First-principles data

DFT-r2SCAN gives Sn$_2$Cu$_2$Ba (P4/nmm) an average volume per atom of 23.6 A^3/atom. DFT-PBEsol predicts that Ni$_7$CoB$_4$ (Cmm2) has an average volume per atom of 8.5 A^3/atom.